First-principles data

With SCAN, we obtain for KZr3O6 (Cm) an electronic density of states near the Fermi level (within about 0.2 eV) of 0.461 states/eV per atom.
Calculations on SrCa4Ag5 (P4/mmm) (+1% biaxial strain in the (001) plane, other dimensions held) with optB88-vdW (remark: doubtful) yield an electronic density of states near the Fermi level (within about 0.2 eV) of 0.708 states/eV per atom.
With DFT-HSE06, we obtain for Al$_{5}$SiTe$_{4}$ (I4/m) an electronic density of states near the Fermi level (within about 0.2 eV) of 0.242 states/eV per atom.
Calculations on Nb4InAlC2 (P-6m2) with optB88-vdW yield an electronic density of states near the Fermi level (within about 0.2 eV) of 0.464 states/eV per atom.
Calculations on In$_{4}$SeS (Amm2) ((001)-plane biaxial strain: +1.5%) with DFT-PBEsol yield an electronic density of states near the Fermi level (within about 0.2 eV) of 0.248 states/eV per atom, an elastic strain energy of 1.642 meV per atom and an average in-plane stress (tensile positive) of 0.777 GPa.
Calculations on NbTiN (P4/nmm) with BEEF-vdW yield an electronic density of states near the Fermi level (within about 0.2 eV) of 0.423 states/eV per atom, an arithmetic mean of the Voigt and Reuss shear moduli of 85.84 GPa, a VRH Young's modulus of 224.6 GPa, an elastic tensor component C$_{11}$ of 348.1 GPa, an elastic tensor component C$_{12}$ of 165.8 GPa and an elastic tensor component C$_{13}$ of 131.0 GPa.
Calculations on the V-Mo-Cr compound V$_{3}$Mo$_{2}$Cr$_{4}$ (P$\bar{3}$m1) (+3% shear, axes [1$\bar{1}$00] and [11$\bar{2}$0]) with DFT-PBEsol yield an electronic density of states near the Fermi level (within about 0.2 eV) of 0.567 states/eV per atom, an elastic strain energy of 3.251 meV per atom and a tangential stress of 2.814 GPa.
Calculations on the Mo-Hg compound Mo$_{3}$Hg (Pm$\bar{3}$n) with DFT-r2SCAN yield an electronic density of states near the Fermi level (within about 0.2 eV) of 0.499 states/eV per atom.
With HISS, we obtain for the Mg-Ru-Al compound MgRuAl (Amm2) (in the unit cell of MgRuGa) an electronic density of states near the Fermi level (within about 0.2 eV) of 0.261 states/eV per atom.
Calculations on the Ti-Ga compound Ti$_{3}$Ga (I4/mmm) with LAK yield an electronic density of states near the Fermi level (within about 0.2 eV) of 0.792 states/eV per atom and an average band velocity magnitude at E$_{F}$ of 2.834 10⁵ m/s.
Calculations on SrC$_{6}$ (strontium carbide) (Pm$\bar{3}$m) with MS2 (remark: doubtful) yield an electronic density of states near the Fermi level (within about 0.2 eV) of 0.351 states/eV per atom.
Calculations on the Cr-Co compound CrCo$_{5}$ (Cmmm) (in the unit cell of CrRh$_{5}$) with DFT-r2SCAN yield an electronic density of states near the Fermi level (within about 0.2 eV) of 0.949 states/eV per atom, a spin polarization P close to the Fermi level of -31.87 % and a largest atomic spin magnetic moment of 3.205 μ_B.
With LAK, we obtain for the Zr-Ti-Ga-Bi compound Zr$_{3}$Ti$_{3}$GaBi$_{2}$ (P$\bar{6}$2m) (+2.4% biaxial (0001) strain at constant perpendicular cell length) an electronic density of states near the Fermi level (within about 0.2 eV) of 0.288 states/eV per atom.
With DFT-HSE06, we obtain for the W-Mo compound W$_{2}$Mo (Cmcm) ((001)-plane biaxial strain: +1.6%) an electronic density of states near the Fermi level (within about 0.2 eV) of 0.360 states/eV per atom.
With mTASK, we obtain for the Mg-Y compound MgY$_{2}$ (I4/mmm) (+2.25% biaxial (100) strain at constant perpendicular cell length) an electronic density of states near the Fermi level (within about 0.2 eV) of 0.858 states/eV per atom and an average band velocity magnitude at E$_{F}$ of 3.137 10⁵ m/s.
Calculations on the Co-Pt-Pd-Ni compound Co$_{2}$Pt$_{2}$PdNi (P4mm) ((001)-plane biaxial strain: -0.75%) with AM05 yield an electronic density of states near the Fermi level (within about 0.2 eV) of 1.092 states/eV per atom, a spin polarization P close to the Fermi level of -60.52 % and a largest atomic spin magnetic moment of 1.859 μ_B.
Calculations on V5Pd (P4/mmm) with DFT-PBEsol yield an electronic density of states near the Fermi level (within about 0.2 eV) of 1.105 states/eV per atom.
Calculations on the Pt-Ni-Cu-Al compound Pt$_{2}$NiCuAl$_{6}$ (Amm2) with LAK yield an electronic density of states near the Fermi level (within about 0.2 eV) of 0.218 states/eV per atom.
Calculations on CsKRhF$_{6}$ (cesium potassium rhodium fluoride) (P3m1) (+3% shear, axes [0001] and [1$\bar{1}$00]) with DFT-PBEsol yield an electronic density of states near the Fermi level (within about 0.2 eV) of 0.862 states/eV per atom, a spin polarization P close to the Fermi level of -98.75 %, a largest atomic spin magnetic moment of 0.531 μ_B, an elastic strain energy of 0.382 meV per atom and a tangential stress of 0.226 GPa.
With DFT-r2SCAN, we obtain for the Mn-Fe-In-Ga compound Mn$_{4}$Fe$_{2}$InGa (Pmmm) (in the unit cell of Mn$_{4}$Fe$_{2}$AlGa) an electronic density of states near the Fermi level (within about 0.2 eV) of 0.580 states/eV per atom, a spin polarization P close to the Fermi level of 47.14 % and a largest atomic spin magnetic moment of 2.768 μ_B.
When Cu (Fm-3m) is measured, the Young's modulus is 130 GPa (soft). When Cu (fcc, Fm-3m) is measured, the shear modulus is 46 GPa and the Poisson's ratio is 0.33 (approximate). With DFT (LDA), we obtain for hcp Cu (P63/mmc) an electronic density of states near the Fermi level (within about 0.2 eV) of 0.314 states/eV per atom, an average band velocity magnitude at E$_{F}$ of 9.775 10⁵ m/s, an arithmetic mean of the Voigt and Reuss shear moduli of 61.38 GPa, a VRH Young's modulus of 165.8 GPa, a ΔE vs. FCC of 9.26 meV per atom and a Hill-averaged Poisson ratio of 0.351.
Calculations on HfTaSeTe$_{3}$ (Pm) with rVV10 yield an electronic density of states near the Fermi level (within about 0.2 eV) of 0.502 states/eV per atom.
Calculations on Mn2Co3Sn (P-3m1) with DFT (LDA) yield an electronic density of states near the Fermi level (within about 0.2 eV) of 0.395 states/eV per atom, a spin polarization P close to the Fermi level of 90.85 % and a largest atomic spin magnetic moment of 2.863 μ_B.
With rSCAN, we obtain for the Co-Ag-Cu compound CoAg$_{2}$Cu (P4/mmm) (in the unit cell of CoPt$_{2}$Cu) an electronic density of states near the Fermi level (within about 0.2 eV) of 0.388 states/eV per atom, a spin polarization P close to the Fermi level of -38.14 % and a largest atomic spin magnetic moment of 1.966 μ_B.
With rVV10, we obtain for Zr$_{5}$TaGe$_{4}$ (zirconium tantalum germanide) (P4/m) (+2% biaxial (001) strain at constant perpendicular cell length) (remark: doubtful: the k-mesh, or the interpolation on it, may be too coarse) an electronic density of states near the Fermi level (within about 0.2 eV) of 0.702 states/eV per atom.
Calculations on HfZrVTe6 (R3) with SCAN+rVV10 yield an electronic density of states near the Fermi level (within about 0.2 eV) of 0.397 states/eV per atom, a spin polarization P close to the Fermi level of 55.73 % and a largest atomic spin magnetic moment of 2.047 μ_B.
With DFT-PBEsol, we obtain for the La-Ga-Sn compound La$_{3}$Ga$_{4}$Sn$_{2}$ (C2/m) an electronic density of states near the Fermi level (within about 0.2 eV) of 0.357 states/eV per atom.
With r2SCAN+D3(BJ), we obtain for SeTe (C2/m) ((001)-plane biaxial strain: -1%) an electronic density of states near the Fermi level (within about 0.2 eV) of 0.260 states/eV per atom, an average band velocity magnitude at E$_{F}$ of 8.114 10⁵ m/s, an elastic strain energy of 1.138 meV per atom and an average in-plane stress (tensile positive) of -0.638 GPa.
With DFT-HSE06, we obtain for the Pt-Ag-In compound Pt$_{2}$AgIn$_{4}$ (R$\bar{3}$m) (in the unit cell of Ni$_{2}$AgIn$_{4}$) an electronic density of states near the Fermi level (within about 0.2 eV) of 0.337 states/eV per atom.
Calculations on TaHf$_{2}$Se$_{6}$ (tantalum hafnium selenide) (C2/m) with r2SCAN+D3(BJ) yield an electronic density of states near the Fermi level (within about 0.2 eV) of 0.309 states/eV per atom.
With LAK, we obtain for Ti$_{5}$CoSi$_{2}$ (titanium cobalt silicide) (P$\bar{4}$m2) an electronic density of states near the Fermi level (within about 0.2 eV) of 1.171 states/eV per atom.
With DFT-PBEsol, we obtain for ε-Cu3Sn (Pmmn) an electronic density of states near the Fermi level (within about 0.2 eV) of 0.268 states/eV per atom.